| crystal | symmetry | case | theory | calculated smallest valence-to-conduction band gap at the same k-point [eV] |
|---|---|---|---|---|
| ScGaAl2O6 | R3 | - | HSE06 | 6.484 |
| In2GaAlO6 | Cm | -1% equibiaxial strain in (001) | PBE0@PBE | 3.896 |